formula	symmetry	system	theory	remark	result
F-covered AlN(0001) (3 F per 4 topmost Al)	-	Ti atom (bonded to 4 Cl, and to 2 F of the surface) of intact adsorbed TiCl4, areal coverage of 1.00 per square nanometer	r2SCAN ΔSCF on r2SCAN+rVV10 geometries	not checked against measurements; the slab has an unscreened polarization field; a bond of the surface opens; less sure, as electrons probably drifted into a level that the hole pulls down; less sure for a transition metal in a compound	EB(Ti 2p3/2) − EB(Ti 2p3/2 of Ti bonded to 4 Cl in gas-phase TiCl4) -0.04 eV; Ti 2p3/2 core-level shift minus its initial-state part, relative to Ti bonded to 4 Cl in gas-phase TiCl4 -1.37 eV
amorphous Ga-Zn oxide (Ga:Zn = 5:1)	-	Ga atom (bonded to 4 O; to 5 O without the defect; 3.91 Å from the defect) at an O vacancy holding one H (charge -1; as H on metal; the missing O was bonded to 3 Ga; nearest metals Ga at 1.8 Å, Ga at 1.8 Å, Ga at 1.9 Å, Zn at 3.6 Å and Ga at 3.6 Å)	LAK on r2SCAN geometries	such values missed their lab check; a learned potential made the glass; metals trap two of the electrons	C_Q (e²qQ/h) of ⁷¹Ga -22.5 MHz
interstitial N2 molecule in 1:2:1 amorphous In-Ga-Zn oxide (ratio In:Ga:Zn)	-	mean over sites next to voids	HISS + transition-state theory with r2SCAN prefactors	a learned potential made the glass; not checked against measurements; a lower hop is often missed; one hop doesn't show how mobile it is	log₁₀(k/s⁻¹) of the lowest-barrier N2 migration hop at 100 °C, q = 0 -17.4; log₁₀(k/s⁻¹) of the lowest-barrier N2 migration hop at 250 °C, q = 0 -8.8; log₁₀(k/s⁻¹) of the lowest-barrier N2 migration hop at 400 °C, q = 0 -4.1
hexagonal GaN	-	hydrogen in an interstitial position paired with gallium-site calcium, charge +1, spin 1/2, about C1 symmetry, nucleus: Ga with 4 N at 1.93 to 1.96 Å, 1.96 Å from the atom with the most spin	DD-PBE0 on HSE06 geometries	the isotropic part lacks core polarization	A_iso(⁶⁹Ga) -96.9 MHz; ⁶⁹Ga anisotropic hyperfine parameter b (A∥ = a + 2b) 2.29 MHz
bare Cu(111)	-	C atom (in CO; bonded to O, and to 3 Cu of the surface) of reacted Fe(CO)5 (split into C4FeO4 (on Cu) and CO (on Cu)), coverage 1.14 per nm²	PBEsol ΔSCF on r2SCAN+rVV10 geometries	not checked against measurements; other products may be lower	core-level C 1s binding-energy shift (relative to C bonded to O and Fe in gaseous Fe(CO)5, a mean over 5 such atoms, after adding the adsorbate-free surface's work function) -3.25 eV
Ta2N	P-31m	V_N–He complex, most stable of the nonequivalent N vacancy sites, He neighboring 3 Ta	RPBE on rescaled r2SCAN geometries	not checked against measurements	binding energy of interstitial helium to the vacancy excluding ZPE (positive for attraction) 1.10 eV; Eb(He–vacancy) for interstitial He (positive = bound, incl. r²SCAN ZPE) 1.09 eV
Au	Fm-3m	substitutional scandium dopant	RPBE on r2SCAN geometries	not checked against measurements	solution energy of Sc relative to bulk Sc -2.31 eV
amorphous GeSe	-	one N2 molecule, at one cell's lowest site, centred 2.8 Å from the nearest atom of the undisturbed glass, closest contact N to Se 2.94 Å	r2SCAN+rVV10	not checked against measurements; a learned potential made the glass	incorporation energy E_inc (free-gas reference, negative means bound) 0.29 eV; zero-point vibrational energy (ZPVE) correction to the solution energy 0.04 eV
non-crystalline Ga2O3	-	O atom (of those within 4 Å) whose 1s level changes most at interstitial H (charge -1)	r2SCAN ΔSCF	not checked against measurements; a learned potential made the glass; without the cell's charged background, about 0.2 eV higher per unit of positive charge; some sites aren't minima in HSE06; some sites include a lasting rearrangement of the glass; most sites probably have a lower form	ΔEB(O 1s) relative to the O average in the defect-free film (mean of 33 sites) -0.42 eV; O 1s core-level binding energy shift relative to the O average in the defect-free film (minimum over 33 sites) -1.41 eV; O 1s core-level binding energy shift relative to the O average in the defect-free film (maximum over 33 sites) 0.58 eV
bare iridium (111) substrate	-	band of the rock of CH3 bonded to N (the 4th highest in wavenumber of 4 such; 5 modes per cell) at the reacting site after the step Hf(NMe2)4 → Hf(NMe2)3* + NMe2*, in-plane cell area of 1.0 nm²	r2SCAN+rVV10	such values missed their lab check in r2SCAN+rVV10; the product may have lower forms	lowest harmonic frequency in the band 1075 cm-1; position of the band's highest-lying mode in the harmonic approximation 1092 cm-1
CH2CHCHO(a) → CH2CHCO(a) + H(a) on the Ni(111) facet	-	-	optB88-vdW//rev-vdW-DF2	the same calculation in rev-vdW-DF2 missed its lab check	activation energy (Ea) relative to the adsorbed reactant state 0.64 eV; apparent activation barrier, referenced to the gas-phase reactant -1.14 eV
first-order saddle point on the gas-phase protolysis pathway from Pt(CH3)2(CO)2 + CH3OH to Pt(CH3O)(CH3)(CO)2 + CH4	-	reaction path with spin multiplicity 1	ωB97X-D3(BJ)	-	imaginary frequency magnitude 1433 cm-1; sum of Hirshfeld atomic charges Σq over the fragment from reactant 1 0.20 e